| compound | symmetry | system | method | result |
|---|---|---|---|---|
| InGaO3 II | - | uniaxial [11-20] strain of -2.25% | r2SCAN+D4 | strain energy per atom 3.676 meV atom⁻¹; uniaxial stress (tension positive) -4.624 GPa |
| Ba2GaNbO6 (barium gallium niobium oxide) | Fm-3m | (111) in-plane biaxial strain of +3%, no out-of-plane cell relaxation | CHGNet 0.3.0 (machine-learned potential) | strain energy per atom 23.60 meV atom⁻¹; average in-plane stress (tensile positive) 8.578 GPa |